Within RPBE//rev-vdW-DF2, the elementary step CHCCHC* → 2CHC* on the Ir(100) surface is found to have a forward activation barrier from the adsorbed reactant of 1.36 eV.
the reaction Co(acac)3* → Co(acac)2* + acac* on Si-terminated CoSi2(111) precovered with 2.0 acac per nm² (1.49 nm² cell, acac: acetylacetonate) was studied in r²SCAN+rVV10//rev-vdW-DF2 (remark: the same calculation in rev-vdW-DF2 missed its lab check on clean surfaces' barriers; the surface itself rearranges; a lower path may have been missed; DFT didn't follow the whole path), where its forward activation barrier from the adsorbed reactant equals 1.53 eV and its apparent activation barrier, referenced to the gas-phase reactant equals 0.53 eV.
Within RPBE//rev-vdW-DF2, splitting of Hf(NH)I4* into HfI4* + NH* on the mixed hafnium/nitrogen-terminated HfN(100) surface (remark: the saddle has no imaginary mode on a rigid slab) is found to have a forward activation barrier from the adsorbed reactant of 2.07 eV.
Within r²SCAN+rVV10//rev-vdW-DF2, fluorine loss from adsorbed SiFN(CH3)2 (SiFN(CH3)2* → SiN(CH3)2* + F*) on the Mo/Si-terminated (110) slab of tetragonal MoSi2 (remark: the same calculation in rev-vdW-DF2 missed its lab check) is found to have a forward activation barrier from the adsorbed reactant of 0.97 eV.